DFT results

At the LDA level, tetragonal Mo2W2Si5Ge3 (I4mm) (remark: doubtful: it includes the strain energy of another functional's geometry) shows an E_mix (ref. WMoGe4 and WMoSi4, both P4/mmm) of 18.68 meV/atom.